Computed values

Within ωB97M-V/SMD//B3LYP-D4, the aqueous cleavage of the Ge-Si bond of GeH(OH)2-SiH3 (a cluster model of SiGe) by water (helped by NH3) (3 further explicit waters, etchant at 1 mol/L, associative path) (remark: this method missed its lab check) is found to have an electronic energy change on forming the reactant complex from the isolated reactants of -47.2 kJ mol⁻¹, an electronic energy of the first transition structure (Ge–O formation accompanied by H transfer) measured from the reactants at infinite separation of -11.8 kJ mol⁻¹, a relative electronic energy of the first intermediate (adduct, separated reactants = 0) of -21.7 kJ mol⁻¹, an electronic energy change from the isolated reactants to transition state 2 (Ge-Si bond dissociation) of 53.0 kJ mol⁻¹, an E$_{el}$(INT2, bond cleaved, new group on the center) − E$_{el}$(separated reactants) of 40.4 kJ mol⁻¹ and an electronic energy ΔE of the third TS (transfer of H) measured from the isolated reactants of 59.4 kJ mol⁻¹. H$_{3}$PO$_{4}$ attack on a Si(OH)F$_{2}$-OSiH$_{3}$ cluster representing SiO$_{2}$ with Si–O bond rupture in aqueous medium (1 M etchant, 6 more waters treated explicitly, associative channel) was studied in ωB97M-V/SMD//B3LYP-D4 (remark: this method missed its lab check), where its electronic energy change on forming the reactant complex from the isolated reactants equals -46.7 kJ mol⁻¹, its relative electronic energy of TS1 (Si–O bond forming, separated reactants = 0) equals -36.9 kJ mol⁻¹, its relative electronic energy of the first intermediate (adduct, separated reactants = 0) equals -55.5 kJ mol⁻¹, its electronic energy ΔE of the second TS (transfer of H) measured from the separated reactants equals -15.6 kJ mol⁻¹, its ΔE$_{elec}$ of INT2 (adduct) vs. separated reactants equals -15.9 kJ mol⁻¹ and its electronic energy ΔE of the third TS (rupture of the Si–O bond) measured from the isolated reactants equals -21.1 kJ mol⁻¹. Within ωB97M-V/SMD//B3LYP-D4, the splitting of the Si–N linkage of Si(OSiH$_{3}$)(NH$_{2}$)$_{2}$-NHSiH$_{3}$ (a molecular model of silicon oxynitride) by the H$_{2}$PO$_{4}$⁻ anion in aqueous media (1 M etchant, 3 more waters treated explicitly, associative channel) (remark: this method missed its lab check) is found to have an electronic energy change on forming the reactant complex from the isolated reactants of -48.3 kJ mol⁻¹, a relative electronic energy of TS1 (Si–O bond forming, separated reactants = 0) of -34.4 kJ mol⁻¹, a relative electronic energy of the first intermediate (adduct, separated reactants = 0) of -99.3 kJ mol⁻¹, an electronic energy ΔE of the second TS (transfer of H) measured from the separated reactants of -62.6 kJ mol⁻¹, a ΔE$_{elec}$ of INT2 (adduct) vs. separated reactants of -89.4 kJ mol⁻¹ and an electronic energy ΔE of the third TS (rupture of the Si–N bond) measured from the isolated reactants of -60.4 kJ mol⁻¹. the hydrolytic Si-O bond cleavage in SiH(SiH$_{3}$)$_{2}$-OH, representing silicon, by water in water (3 additional explicit water molecules, pure water, associative mechanism) was studied in ωB97M-V/SMD//B3LYP-D4 (remark: this method missed its lab check), where its electronic energy change on forming the reactant complex from the isolated reactants equals -34.2 kJ mol⁻¹, its electronic energy change from the isolated reactants to the first TS (silicon–oxygen bond formation and 2 hydrogen transfers) equals 45.4 kJ mol⁻¹, its relative electronic energy of the first intermediate (adduct, separated reactants = 0) equals 37.7 kJ mol⁻¹, its electronic energy ΔE of the second TS (transfer of H) measured from the separated reactants equals 39.7 kJ mol⁻¹, its ΔE$_{elec}$ of INT2 (adduct) vs. separated reactants equals 36.4 kJ mol⁻¹ and its electronic energy ΔE of the third TS (rupture of the Si–O bond) measured from the isolated reactants equals 37.3 kJ mol⁻¹. Within ωB97M-V/SMD//B3LYP-D4, the aqueous cleavage of the Zr-O bond of Zr(OH)3-OZr(OH)3 (a cluster model of ZrO2) by HF2⁻ (no further explicit waters, etchant at 1 mol/L, a path on which the metal first binds the new group) (remark: this method missed its lab check; includes the metal's uptake of water; the metal may hold too few waters; with so few waters the separated reactants lie too high, so the etchant seems too reactive; forms with a further bridge, which can be much lower, were left out) is found to have an electronic energy change on forming the reactant complex from the isolated reactants of -49.3 kJ mol⁻¹, an electronic energy of the first transition structure (Zr–F formation accompanied by H transfer) measured from the reactants at infinite separation of -45.8 kJ mol⁻¹, a ΔE$_{elec}$ of Int1 (incoming non-aqua ligand coordinated to the metal, bond not yet cleaved) relative to infinitely separated reactants of -116.7 kJ mol⁻¹, a relative electronic energy of TS2 (Zr–F bond forming, separated reactants = 0) of -92.3 kJ mol⁻¹, an electronic energy of the second intermediate (bond intact, new non-water ligand on the metal) relative to separated reactants of -168.6 kJ mol⁻¹ and an electronic energy ΔE of the third TS (transfer of H) measured from the isolated reactants of -97.0 kJ mol⁻¹.